transition-state theory with Eckart tunneling on r²SCAN-D4//ωB97X-D3(BJ) gives the gas-phase reaction Al(CH3CH(CH3)O)(CH3)2 + HOSiH2OSiH2OH → Al(OSiH2OSiH2OH)(CH3CH(CH3)O)(CH3) + CH4 (second reactant: a molecular model of a pair of neighbouring silanols; surface modeled: silica) (remark: not checked against measurements; a proton relay through the neighboring OH wasn't searched, and can be far lower; overstated, as the saddle lies below the reactants) a common logarithm of the high-pressure limiting rate coefficient in cm³ molecule⁻¹ s⁻¹ at 100 °C of -9.5, a common logarithm of the high-pressure limiting rate coefficient in cm³ molecule⁻¹ s⁻¹ at 200 °C of -10.2, a common logarithm of the high-pressure limiting rate coefficient in cm³ molecule⁻¹ s⁻¹ at 300 °C of -11.4 and a common logarithm of the high-pressure limiting rate coefficient in cm³ molecule⁻¹ s⁻¹ at 400 °C of -12.3.
transition-state theory with Eckart tunneling on PW6B95-D3(BJ)//ωB97X-D3(BJ) predicts that the abstraction RhCl(PF₃)₂(g) + SiH₃(g) → Rh(PF₃)₂(g) + SiH₃Cl(g) (remark: not checked against measurements; in ωB97M-V at 300 °C it's limited by collisions, so only an upper bound; part of the path wasn't followed, so the barrier may be higher; overstated, as the saddle lies below the reactants) has a common logarithm of the high-pressure limiting rate coefficient in cm³ molecule⁻¹ s⁻¹ at 100 °C of -9.4, a common logarithm of the high-pressure limiting rate coefficient in cm³ molecule⁻¹ s⁻¹ at 200 °C of -9.3, a common logarithm of the high-pressure limiting rate coefficient in cm³ molecule⁻¹ s⁻¹ at 300 °C of -9.3 and a common logarithm of the high-pressure limiting rate coefficient in cm³ molecule⁻¹ s⁻¹ at 400 °C of -9.3.
transition-state theory with Eckart tunneling on PBE0-D3(BJ)//ωB97X-D3(BJ) gives the gas-phase reaction NH3 + SiF(OSiH3)3 → HF + Si(NH2)(OSiH3)3 (second reactant: a molecular model of a fluoride; surface modeled: silica) (remark: not checked against measurements) a common logarithm of the high-pressure limiting rate coefficient in cm³ molecule⁻¹ s⁻¹ at 100 °C of -27.0, a common logarithm of the high-pressure limiting rate coefficient in cm³ molecule⁻¹ s⁻¹ at 200 °C of -24.3, a common logarithm of the high-pressure limiting rate coefficient in cm³ molecule⁻¹ s⁻¹ at 300 °C of -22.4 and a common logarithm of the high-pressure limiting rate coefficient in cm³ molecule⁻¹ s⁻¹ at 400 °C of -21.1.
transition-state theory with Eckart tunneling on ωB97M-V//ωB97X-D3(BJ) predicts that gas-phase ligand exchange between MoF₆ and BCl₃ to form MoClF₅ and BCl₂F (remark: not checked against measurements) has a common logarithm of the high-pressure limiting rate coefficient in cm³ molecule⁻¹ s⁻¹ at 100 °C of -23.4, a common logarithm of the high-pressure limiting rate coefficient in cm³ molecule⁻¹ s⁻¹ at 200 °C of -21.5, a common logarithm of the high-pressure limiting rate coefficient in cm³ molecule⁻¹ s⁻¹ at 300 °C of -20.2 and a common logarithm of the high-pressure limiting rate coefficient in cm³ molecule⁻¹ s⁻¹ at 400 °C of -19.2.
transition-state theory with Eckart tunneling on r²SCAN-D4//ωB97X-D3(BJ) predicts that the gas-phase silylation Si(CH3)3(N(CH3)2) + SiH4 → CH3Si(CH3)2SiH3 + HN(CH3)2 (remark: not checked against measurements) has a common logarithm of the high-pressure limiting rate coefficient in cm³ molecule⁻¹ s⁻¹ at 100 °C of -39.7, a common logarithm of the high-pressure limiting rate coefficient in cm³ molecule⁻¹ s⁻¹ at 200 °C of -34.2, a common logarithm of the high-pressure limiting rate coefficient in cm³ molecule⁻¹ s⁻¹ at 300 °C of -30.6 and a common logarithm of the high-pressure limiting rate coefficient in cm³ molecule⁻¹ s⁻¹ at 400 °C of -28.0.
transition-state theory with Eckart tunneling on PW6B95-D3(BJ)//ωB97X-D3(BJ) gives the gas-phase protolysis Ni(CH2CHCH2)Cp + HCOOH → Ni(CH2CHCH2)(HCOO) + CpH (remark: the same calculation in ωB97M-V missed its lab check on rates; part of the path wasn't followed, so the barrier may be higher) a common logarithm of the high-pressure limiting rate coefficient in cm³ molecule⁻¹ s⁻¹ at 100 °C of -23.8, a common logarithm of the high-pressure limiting rate coefficient in cm³ molecule⁻¹ s⁻¹ at 200 °C of -21.9, a common logarithm of the high-pressure limiting rate coefficient in cm³ molecule⁻¹ s⁻¹ at 300 °C of -20.7 and a common logarithm of the high-pressure limiting rate coefficient in cm³ molecule⁻¹ s⁻¹ at 400 °C of -19.8.
transition-state theory with Eckart tunneling on PBE0-D3(BJ)//ωB97X-D3(BJ) predicts that the silyl-transfer reaction MoBr₄ + SiH₄ → Mo(SiH₃)Br₃ + HBr in the gas phase (remark: not checked against measurements) has a common logarithm of the high-pressure limiting rate coefficient in cm³ molecule⁻¹ s⁻¹ at 100 °C of -27.7, a common logarithm of the high-pressure limiting rate coefficient in cm³ molecule⁻¹ s⁻¹ at 200 °C of -24.4, a common logarithm of the high-pressure limiting rate coefficient in cm³ molecule⁻¹ s⁻¹ at 300 °C of -22.2 and a common logarithm of the high-pressure limiting rate coefficient in cm³ molecule⁻¹ s⁻¹ at 400 °C of -20.6.
transition-state theory with Eckart tunneling on CCSD(T)//ωB97X-D3(BJ) predicts that the silyl-transfer reaction WF₆ + SiHCl₃ → W(SiCl₃)F₅ + HF in the gas phase (remark: not checked against measurements; its basis overbinds saddles with such heavy atoms, so the barrier is probably too low) has a common logarithm of the high-pressure limiting rate coefficient in cm³ molecule⁻¹ s⁻¹ at 100 °C of -47.1, a common logarithm of the high-pressure limiting rate coefficient in cm³ molecule⁻¹ s⁻¹ at 200 °C of -40.2, a common logarithm of the high-pressure limiting rate coefficient in cm³ molecule⁻¹ s⁻¹ at 300 °C of -35.7 and a common logarithm of the high-pressure limiting rate coefficient in cm³ molecule⁻¹ s⁻¹ at 400 °C of -32.5.
transition-state theory with Eckart tunneling on r²SCAN-D4//ωB97X-D3(BJ) predicts that the gas-phase oxidative addition RhCp + Si2H6 → Rh(SiH3)2Cp (remark: the same calculation in ωB97M-V missed its lab check on rates; in ωB97M-V at 300 °C it's limited by collisions, so only an upper bound; needs a change of spin, so may be far slower; overstated, as the saddle lies below the reactants; may be far slower at low pressure; a path in another spin may be far faster) has a decadic logarithm of the infinite-pressure rate coefficient in cm³ s⁻¹ molecule⁻¹ for the triplet route at 100 °C of -9.5, a decadic logarithm of the infinite-pressure rate coefficient in cm³ s⁻¹ molecule⁻¹ for the triplet route at 200 °C of -9.4, a decadic logarithm of the infinite-pressure rate coefficient in cm³ s⁻¹ molecule⁻¹ for the triplet route at 300 °C of -9.4 and a decadic logarithm of the infinite-pressure rate coefficient in cm³ s⁻¹ molecule⁻¹ for the triplet route at 400 °C of -9.4.
transition-state theory with Eckart tunneling on PW6B95-D3(BJ)//ωB97X-D3(BJ) gives the homogeneous gas reaction RhCl(CO)₂ + SiF₂ → Rh(SiClF₂)(CO)₂ (bond insertion) (remark: the same calculation in ωB97M-V missed its lab check on rates; in ωB97M-V at 300 °C it's limited by collisions, so only an upper bound; overstated, as the saddle lies below the reactants; may be far slower at low pressure) a common logarithm of the high-pressure limiting rate coefficient in cm³ molecule⁻¹ s⁻¹ at 100 °C of -9.5, a common logarithm of the high-pressure limiting rate coefficient in cm³ molecule⁻¹ s⁻¹ at 200 °C of -9.5, a common logarithm of the high-pressure limiting rate coefficient in cm³ molecule⁻¹ s⁻¹ at 300 °C of -9.4 and a common logarithm of the high-pressure limiting rate coefficient in cm³ molecule⁻¹ s⁻¹ at 400 °C of -9.4.
transition-state theory with Eckart tunneling on r²SCAN-D4//ωB97X-D3(BJ) gives the gas-phase ligand exchange Ru(Me-amd)2(CO)2 + AlH3 → RuH(Me-amd)(CO)2 + AlH2(Me-amd) (Me-amd: N,N'-dimethylacetamidinate) (remark: not checked against measurements; in ωB97M-V at 300 °C it's limited by collisions, so only an upper bound; one step's saddle wasn't found in DFT; overstated, as the saddle lies below the reactants) a common logarithm of the high-pressure limiting rate coefficient in cm³ molecule⁻¹ s⁻¹ at 100 °C of -9.4, a common logarithm of the high-pressure limiting rate coefficient in cm³ molecule⁻¹ s⁻¹ at 200 °C of -9.3, a common logarithm of the high-pressure limiting rate coefficient in cm³ molecule⁻¹ s⁻¹ at 300 °C of -9.3 and a common logarithm of the high-pressure limiting rate coefficient in cm³ molecule⁻¹ s⁻¹ at 400 °C of -9.3.
transition-state theory with Eckart tunneling on PW6B95-D3(BJ)//ωB97X-D3(BJ) gives the gas-phase abstraction Ru(CH2CHCHCH2)(PhEt) + H → Ru(cyclo[C(CHCH3)CHCHCHCHCH])(CH2CHCHCH2) + H2 (PhEt: ethylbenzene) (remark: not checked against measurements) a common logarithm of the high-pressure limiting rate coefficient in cm³ molecule⁻¹ s⁻¹ at 100 °C of -12.3, a common logarithm of the high-pressure limiting rate coefficient in cm³ molecule⁻¹ s⁻¹ at 200 °C of -12.0, a common logarithm of the high-pressure limiting rate coefficient in cm³ molecule⁻¹ s⁻¹ at 300 °C of -11.7 and a common logarithm of the high-pressure limiting rate coefficient in cm³ molecule⁻¹ s⁻¹ at 400 °C of -11.5.
transition-state theory with Eckart tunneling on r²SCAN-D4//ωB97X-D3(BJ) gives the oxidative addition Pt(PF₃)₃(g) + H₂(g) → PtH₂(PF₃)₃(g) (remark: the same calculation in ωB97M-V missed its lab check on rates; part of the path wasn't followed, so the barrier may be higher; may be far slower at low pressure) a common logarithm of the high-pressure limiting rate coefficient in cm³ molecule⁻¹ s⁻¹ at 100 °C of -13.6, a common logarithm of the high-pressure limiting rate coefficient in cm³ molecule⁻¹ s⁻¹ at 200 °C of -13.1, a common logarithm of the high-pressure limiting rate coefficient in cm³ molecule⁻¹ s⁻¹ at 300 °C of -12.8 and a common logarithm of the high-pressure limiting rate coefficient in cm³ molecule⁻¹ s⁻¹ at 400 °C of -12.5.
transition-state theory with Eckart tunneling on ωB97M-V//ωB97X-D3(BJ) gives the gas-phase reaction MoOF4 + B(OH)(OSiH3)2 → MoO(OB(OSiH3)2)F3 + HF (second reactant: a molecular model of boron's hydroxyl; surface modeled: silica) (remark: not checked against measurements) a common logarithm of the high-pressure limiting rate coefficient in cm³ molecule⁻¹ s⁻¹ at 100 °C of -18.8, a common logarithm of the high-pressure limiting rate coefficient in cm³ molecule⁻¹ s⁻¹ at 200 °C of -18.0, a common logarithm of the high-pressure limiting rate coefficient in cm³ molecule⁻¹ s⁻¹ at 300 °C of -17.5 and a common logarithm of the high-pressure limiting rate coefficient in cm³ molecule⁻¹ s⁻¹ at 400 °C of -17.1.
transition-state theory with Eckart tunneling on r²SCAN-D4//ωB97X-D3(BJ) predicts that the gas-phase ligand exchange Ti(CH3)Cl3 + AlH3 → TiHCl3 + AlH2(CH3) (remark: not checked against measurements; a lower saddle may exist; overstated, as the saddle lies below the reactants) has a common logarithm of the high-pressure limiting rate coefficient in cm³ molecule⁻¹ s⁻¹ at 100 °C of -13.9, a common logarithm of the high-pressure limiting rate coefficient in cm³ molecule⁻¹ s⁻¹ at 200 °C of -13.8, a common logarithm of the high-pressure limiting rate coefficient in cm³ molecule⁻¹ s⁻¹ at 300 °C of -13.8 and a common logarithm of the high-pressure limiting rate coefficient in cm³ molecule⁻¹ s⁻¹ at 400 °C of -13.7.
transition-state theory with Eckart tunneling on r²SCAN-D4//ωB97X-D3(BJ) gives the gas-phase ligand exchange Ga(CH3)3 + SiCl4 → Ga(CH3)2Cl + SiCl3CH3 (remark: not checked against measurements) a common logarithm of the high-pressure limiting rate coefficient in cm³ molecule⁻¹ s⁻¹ at 100 °C of -29.6, a common logarithm of the high-pressure limiting rate coefficient in cm³ molecule⁻¹ s⁻¹ at 200 °C of -26.5, a common logarithm of the high-pressure limiting rate coefficient in cm³ molecule⁻¹ s⁻¹ at 300 °C of -24.5 and a common logarithm of the high-pressure limiting rate coefficient in cm³ molecule⁻¹ s⁻¹ at 400 °C of -23.0.
transition-state theory with Eckart tunneling on ωB97M-V//ωB97X-D3(BJ) (ωB97X-V for some structures) gives the gas-phase reaction MoOF4 + Si(OH)(OSiH3)3 → Mo(OSi(OSiH3)3)(OH)F4 (second reactant: a molecular model of a lone silanol; surface modeled: silica) (remark: not checked against measurements) a common logarithm of the high-pressure limiting rate coefficient in cm³ molecule⁻¹ s⁻¹ at 100 °C of -28.0, a common logarithm of the high-pressure limiting rate coefficient in cm³ molecule⁻¹ s⁻¹ at 200 °C of -25.6, a common logarithm of the high-pressure limiting rate coefficient in cm³ molecule⁻¹ s⁻¹ at 300 °C of -24.0 and a common logarithm of the high-pressure limiting rate coefficient in cm³ molecule⁻¹ s⁻¹ at 400 °C of -22.9.
transition-state theory with Eckart tunneling on r²SCAN-D4//ωB97X-D3(BJ) gives the gas-phase abstraction reaction of O atoms with SiH₄ to give SiH₃ and OH (remark: a structure keeps a stray imaginary mode) a common logarithm of the high-pressure limiting rate coefficient in cm³ molecule⁻¹ s⁻¹ at 100 °C of -9.2, a common logarithm of the high-pressure limiting rate coefficient in cm³ molecule⁻¹ s⁻¹ at 200 °C of -9.2, a common logarithm of the high-pressure limiting rate coefficient in cm³ molecule⁻¹ s⁻¹ at 300 °C of -9.2 and a common logarithm of the high-pressure limiting rate coefficient in cm³ molecule⁻¹ s⁻¹ at 400 °C of -9.2.
transition-state theory with Eckart tunneling on r²SCAN-D4//ωB97X-D3(BJ) predicts that the addition reaction WOCl₄ + HI → W(OH)Cl₄I in the gas phase (remark: not checked against measurements; may be far slower at low pressure) has a common logarithm of the high-pressure limiting rate coefficient in cm³ molecule⁻¹ s⁻¹ at 100 °C of -24.4, a common logarithm of the high-pressure limiting rate coefficient in cm³ molecule⁻¹ s⁻¹ at 200 °C of -22.2, a common logarithm of the high-pressure limiting rate coefficient in cm³ molecule⁻¹ s⁻¹ at 300 °C of -20.6 and a common logarithm of the high-pressure limiting rate coefficient in cm³ molecule⁻¹ s⁻¹ at 400 °C of -19.5.
transition-state theory with Eckart tunneling on PW6B95-D3(BJ)//ωB97X-D3(BJ) predicts that the gas-phase oxidative addition RhCl(CO) + N2H4 → Rh(NH2)2Cl(CO) (remark: the same calculation in ωB97M-V missed its lab check on rates; part of the path wasn't followed, so the barrier may be higher; needs a change of spin, so may be far slower; a far lower saddle may exist; may be far slower at low pressure; another path may be far faster) has a decadic logarithm of the infinite-pressure rate coefficient in cm³ s⁻¹ molecule⁻¹ for the triplet route at 100 °C of -21.3, a decadic logarithm of the infinite-pressure rate coefficient in cm³ s⁻¹ molecule⁻¹ for the triplet route at 200 °C of -19.6, a decadic logarithm of the infinite-pressure rate coefficient in cm³ s⁻¹ molecule⁻¹ for the triplet route at 300 °C of -18.5 and a decadic logarithm of the infinite-pressure rate coefficient in cm³ s⁻¹ molecule⁻¹ for the triplet route at 400 °C of -17.6.
transition-state theory with Eckart tunneling on PBE0-D3(BJ)//ωB97X-D3(BJ) predicts that the silyl-transfer reaction TiF₄ + Si₂H₆ → Ti(SiH₃)F₃ + SiH₃F in the gas phase (remark: not checked against measurements) has a common logarithm of the high-pressure limiting rate coefficient in cm³ molecule⁻¹ s⁻¹ at 100 °C of -35.3, a common logarithm of the high-pressure limiting rate coefficient in cm³ molecule⁻¹ s⁻¹ at 200 °C of -30.8, a common logarithm of the high-pressure limiting rate coefficient in cm³ molecule⁻¹ s⁻¹ at 300 °C of -27.7 and a common logarithm of the high-pressure limiting rate coefficient in cm³ molecule⁻¹ s⁻¹ at 400 °C of -25.6.
transition-state theory with Eckart tunneling on PW6B95-D3(BJ)//ωB97X-D3(BJ) gives the gas-phase reaction Ru(EtCp)2 + C6H5OH → Ru(OC6H5)(EtCp) + EtCpH (second reactant: a molecular model of a phenolic hydroxyl; surface modeled: an oxidised carbon mask, or a resist; EtCpH: 1-ethylcyclopentadiene) (remark: not checked against measurements) a common logarithm of the high-pressure limiting rate coefficient in cm³ molecule⁻¹ s⁻¹ at 100 °C of -41.7, a common logarithm of the high-pressure limiting rate coefficient in cm³ molecule⁻¹ s⁻¹ at 200 °C of -36.2, a common logarithm of the high-pressure limiting rate coefficient in cm³ molecule⁻¹ s⁻¹ at 300 °C of -32.6 and a common logarithm of the high-pressure limiting rate coefficient in cm³ molecule⁻¹ s⁻¹ at 400 °C of -30.0.
transition-state theory with Eckart tunneling on PW6B95-D3(BJ)//ωB97X-D3(BJ) gives Si(CH₃)₃(N(CH₃)₂) + SiH₂Cl₂ → SiCl(CH₃)₂(N(CH₃)₂) + SiH₂ClCH₃ (gas phase, ligand exchange) (remark: not checked against measurements) a common logarithm of the high-pressure limiting rate coefficient in cm³ molecule⁻¹ s⁻¹ at 100 °C of -40.0, a common logarithm of the high-pressure limiting rate coefficient in cm³ molecule⁻¹ s⁻¹ at 200 °C of -34.9, a common logarithm of the high-pressure limiting rate coefficient in cm³ molecule⁻¹ s⁻¹ at 300 °C of -31.5 and a common logarithm of the high-pressure limiting rate coefficient in cm³ molecule⁻¹ s⁻¹ at 400 °C of -29.1.
transition-state theory with Eckart tunneling on PW6B95-D3(BJ)//ωB97X-D3(BJ) predicts that gas-phase ligand exchange between Si(OCH₃)₄ and AlH₃ to form SiH(OCH₃)₃ and AlH₂(CH₃O) (remark: not checked against measurements; overstated, as the saddle lies below the reactants) has a common logarithm of the high-pressure limiting rate coefficient in cm³ molecule⁻¹ s⁻¹ at 100 °C of -9.7, a common logarithm of the high-pressure limiting rate coefficient in cm³ molecule⁻¹ s⁻¹ at 200 °C of -10.4, a common logarithm of the high-pressure limiting rate coefficient in cm³ molecule⁻¹ s⁻¹ at 300 °C of -10.8 and a common logarithm of the high-pressure limiting rate coefficient in cm³ molecule⁻¹ s⁻¹ at 400 °C of -11.2.